First-principles data

## polar orthorhombic (Pca21) ZrO2 with Ca on 6.25% of the cation sites and Ta on 12.5% of the cation sites, σ = 0, Zr26Ta4Ca2O64 SQS (one configuration), monodomain, direction 1 = longest axis, direction 3 = +P defined from the fluorite structure
DFT-HSE06 results
remark: not checked against measurements
elastic stiffness coefficient c11 (Voigt notation): 298 GPa
elastic stiffness coefficient c22 (Voigt notation): 384 GPa
elastic stiffness coefficient c33 (Voigt notation): 384 GPa
elastic stiffness coefficient c23 (Voigt notation): 127 GPa
elastic stiffness coefficient c13 (Voigt notation): 89 GPa
elastic stiffness coefficient c12 (Voigt notation): 115 GPa

## the aqueous oxidation of the Si-C bond of Si(OH)F2-CH2SiH3 (a cluster model of SiC or SiCO) by H2O2 with F⁻, 3 further explicit waters, etchant at 1 mol/L, its parts already together, multistep oxidation
ωB97M-V/SMD//B3LYP-D4 results
remark: this method missed its lab check; probably too high, as this functional overestimates saddles with a long O-O bond
Gibbs energy of the third transition state relative to the separated reactants (C-O forms, Si-C breaks, O-O breaks and H transfer, 25 °C): 120.1 kJ/mol

## Ir in Fm-3m, (111) cleavage with C occupying interstitial sites on the fracture plane, carbon sheet concentration 3.91/nm², equivalent to 1 in every 4 primitive planar cells, neutral supercell, split at an interlayer distance of 2.22 Å
RPBE on rescaled r2SCAN geometries results
remark: not checked against measurements
change in work of separation per C solute atom vs. the undoped crystal, without surface relaxation: -1.54 eV
maximum traction under rigid separation (estimated at the r2SCAN peak-traction opening): 32.6 GPa
relative change in maximum cleavage stress with respect to the pristine crystal, estimated at the separation where the r²SCAN traction peaks: -12.6 %

## amorphous GeSe2 with one added Rh atom, in the +3 charge state, mean over the most stable site of each cell
DFT-r2SCAN results
remark: a learned potential made the glass; the guest binds to a flaw of the glass in some cells
electrons lost by Rh according to Bader charge analysis: 0.10 e
N↑ − N↓: 0.0 Bohr magnetons

## the gas-phase dissociative ionization e⁻ + Y(NH2)(OEt)2 → Y(NH2)(OEt)⁺ + OEt + 2 e⁻
B2GP-PLYP-D3(BJ)//ωB97X-D3(BJ) results
remark: not checked against measurements; a structure keeps a stray imaginary mode
thermodynamic threshold (T = 0 K): 10.25 eV

## bare Mo(110), Al atom (bonded to 3 N, and to 3 Mo of the surface) of intact adsorbed Al(NMe2)3, coverage 0.89 per nm²
PBEsol ΔSCF on r2SCAN+rVV10 geometries results
remark: its lab check passed, but had no case like this; its calibration, in a metal, may not carry over
Al 2p3/2 binding energy (referenced to the Fermi level, calibrated to one measured line): 73.31 eV

## (101) face of α-cristobalite (SiO2) bearing 4.9 single silanols (≡Si–OH) per square nanometre, reaction Ge-O-H* + ZnEt2 → Ge-O-ZnEt* + C2H6 (next cycle's ligand exchange; following O-H* + GeCl4 → O-GeCl3* + HCl and then O-GeCl3* + H2O → O-GeCl2(OH)* + HCl and then O-GeCl2(OH)* + H2O → O-GeCl(OH)2* + HCl and then O-GeCl(OH)2* + H2O → O-Ge(OH)3* + HCl; the grafted Ge is bonded to one O of the surface), A_cell = 1.63 nm²
transition-state theory on HSE06-D3(BJ)//r2SCAN+rVV10 with a CCSD(T) cluster correction results
remark: r2SCAN+rVV10 missed its lab check on barriers
log10(k_f/s⁻¹) at 300 °C starting from the adsorbed pre-reaction complex: 6.3
log10(k_f/s⁻¹) at 400 °C starting from the adsorbed pre-reaction complex: 7.2

## an extra He atom in amorphous Ti37Al27C36, mean over cells, without zero-point energy
RPBE on rescaled r2SCAN geometries results
remark: not checked against measurements; a site's energy may be too low, if the glass itself settled; a cell of the glass isn't fully settled; a most stable site has a host atom moved to another place, and a lower one may have been missed; a learned potential made the glass
incorporation energy at the most stable site per atom, relative to He gas: 1.54 eV

## bare NiSi(010), in the setting Pnma, whose b is the shortest axis, surface Ni atom (bonded to H and 3 Si, and to Si of the adsorbate; 0.2 Å above the adsorbate-free surface's top heavy atom) beside intact adsorbed SiH2, coverage 0.89 per nm²
r2SCAN ΔSCF on r2SCAN+rVV10 geometries results
remark: its lab check passed, but had no case like this; the thin slab distorts; the surface is metastable, as it has a lower form; its calibration, in a metal, may not carry over; at best metastable, as a reacted form is lower; a bond of the surface opens
Ni 2p3/2 binding energy (referenced to the Fermi level, calibrated to one measured line): 852.84 eV

## Al(CH3)Cp adsorbed on Al/Cu-terminated η2-CuAl(001) (axes b < c < a)
rev-vdW-DF2 results
shortest Al–Cu bond length between adsorbate and surface: 2.38 Å
shortest bond from adsorbate Al to surface Al: 2.78 Å
shortest C–Al bond length between adsorbate and surface: 2.03 Å
longest Al-C bond length in the adsorbate: 2.46 Å
maximum C-C bond length within the adsorbate: 1.56 Å

## bare amorphous InGaZnO4, band of the umbrella of CH3 bonded to Al (the higher in wavenumber of 2 such; one mode per cell) at the reacting site before the step AlMe2* → AlMe* + Me* (earlier: AlMe3 monomer dissociates at its bond to Me), 1.2 nm² cell
r2SCAN+rVV10 results
remark: such values missed their lab check in r2SCAN+rVV10; one small patch, and a learned potential made the glass
ν̃_harm: 1211 cm^-1
harmonic frequency with H replaced by D: 952 cm^-1

## clean Al(111) single-crystal surface, ordered monolayer of the phosphonic acid C8H19O3P (R-PO(OH)2 → RPO3H* + ½ H2, R = octyl), 1-molecule cell, 4.84 molecules/nm²
BEEF-vdW on rev-vdW-DF2 geometries results
remark: not checked against measurements
surface work function prior to functionalisation: 4.32 eV

## diffusion of the pair of substitutional Co and a vacancy on Al sites in bulk CsCl-type IrAl
DFT-PBEsol results
remark: not checked against measurements; its electronic state is unsure
migration energy (E_m): 2.98 eV

## bilayer of GaSe-type Ga2SeTe (Te-Ga-Ga-Se from the bottom) on ZrSe2 in AbC BaaB stacking, anion positions in capital letters, lowest plane first, strained to remove the lattice mismatch
optB86b-vdW results
remark: not checked against measurements; rough, as the gap is nearly or fully closed
E_VBM − E_vac (top side): -5.238 eV
CBM energy referenced to the top-surface vacuum level: -5.261 eV

## pristine InP(110), reaction Te(C2H5)2(g) → TeC2H5* + C2H5* (dissociative adsorption; TeC2H5 goes to the In atom and C2H5 to the P atom) at two bonded surface atoms (bare In and bare P), A_cell = 1.47 nm²
r2SCAN+rVV10 results
remark: its k-points omit Γ, so the gap may be too wide
highest occupied level of the slab relative to the vacuum level before the reaction: -5.61 eV
pre-reaction slab LUMO (vs. vacuum): -3.66 eV

## aqueous species Bi(C2H4NO2)2(H2O)3⁺, roughly pentagonal bipyramidal, singlet, ligand bound by 2 amine N and 2 carboxyl O; ligand, in any protonation state: glycinate
ωB97M-V/SMD//B3LYP-D4 with no outer waters results
WBI_min(Bi–O_carboxyl): 0.40
WBI_max for Bi–O(carboxyl): 0.44
minimum Bi–N(amine) Wiberg bond order: 0.34
maximum Wiberg bond index between Bi and ligand amine N: 0.39
minimum Bi–water Wiberg bond order: 0.12
highest Wiberg bond index (WBI) between Bi and a coordinated water molecule: 0.15

## a-InGaZnO (In:Ga:Zn = 2:1:3), Zn atom (bonded to 4 O; 2.14 Å from the defect) at an O vacancy (charge +2; the missing O was bonded to 3 In and 1 Zn; nearest metals Zn at 2.1 Å, In at 2.2 Å, In at 2.4 Å, In at 2.6 Å and In at 3.5 Å)
HSE06 on r2SCAN geometries results
remark: such values missed their lab check; a learned potential made the glass; includes a lasting rearrangement of the glass
⁶⁷Zn NMR quadrupolar coupling parameter C_Q: 27.1 MHz

## the reaction CHNH2* → CHNH* + H* on Al-terminated Ni2Al3(10-11)
harmonic transition-state theory on rev-vdW-DF2 results
remark: this method missed its lab check on barriers
log10 of the forward rate coefficient in s⁻¹ at 200 °C: 4.0
log10 of the forward rate coefficient in s⁻¹ at 300 °C: 5.7
log10 of the forward rate coefficient in s⁻¹ at 400 °C: 6.8
log10 k_b (s⁻¹ per site, unit coverages) at 300 °C: -2.9

## HfSiO4-on-silicon system with (001) substrate orientation, Si atom (bonded to 3 O at 1.62 to 1.65 Å and 1 Si at 2.39 Å; 1.2 Å from the defect's centre; 6.1 Å into the amorphous HfSiO4 from the interface) at an O vacancy (charge 0; 5.7 Å into the amorphous HfSiO4 from the interface) in a stack
r2SCAN ΔSCF on HSE06 geometries results
remark: atoms' shifts narrowly missed their lab check; one small model of the interface; the frozen core made Si's shifts 12% too large in test molecules; includes this model's interface dipole
Si 2p binding energy minus its mean over interior atoms of the silicon without the defect: 2.58 eV

## interstitial H in amorphous In-Ti-O with an In/Ti atomic ratio of 5/1, 155-atom supercell, sample 4
DD-PBE0 results
remark: a learned potential made the glass; not checked against measurements
(+1/-1) transition level below the conduction band minimum (most stable site for each charge state, hydride only for charge -1): -0.40 eV
E_C − ε(+1/-1) with each charge state at its lowest-energy site: -0.19 eV

## elementary step *TiF3 → *TiF2 + *F on the Si/Ti-terminated (131) facet of TiSi2 (C54 structure, a < b < c)
optB88-vdW//rev-vdW-DF2 results
remark: the same calculation in rev-vdW-DF2 missed its lab check
forward activation barrier from the adsorbed reactant: 1.03 eV

## O on hfac-precovered Ru(0001) (1.3 hfac nm⁻²), 1.59 nm² cell, hfac: hexafluoroacetylacetonate
rev-vdW-DF2 results
remark: this method missed its lab check on clean surfaces
energy of formation from H2O(g) and H2(g): -0.71 eV

## gaseous Mn(OH)(CO)3, name: tricarbonyl(hydroxo)manganese
G0W0@ωB97X-D3(BJ)//ωB97X-D3(BJ) results
remark: not checked against measurements
binding energy of occupied level 1, counted from the highest, with levels of like energy grouped: 8.8 eV
binding energy of occupied level 2, counted from the highest, with levels of like energy grouped: 8.9 eV
binding energy of occupied level 3, counted from the highest, with levels of like energy grouped: 11.9 eV
binding energy of occupied level 4, counted from the highest, with levels of like energy grouped: 14.8 eV
binding energy of occupied level 5, counted from the highest, with levels of like energy grouped: 15.9 eV
binding energy of occupied level 6, counted from the highest, with levels of like energy grouped: 16.3 eV

## bare TaC(100), recoil ejection of Ta from the surface, kick along the outward normal to the Ta atom, which has 5 Ta-C bonds to the surface and lies 0.18 Å below the highest atom, 0.79 nm² cell at 0 K
r2SCAN+rVV10 on r2SCAN geometries results
remark: not checked against measurements
unrelaxed binding energy of Ta (cost of removal as a neutral atom, all atoms fixed): 13.28 eV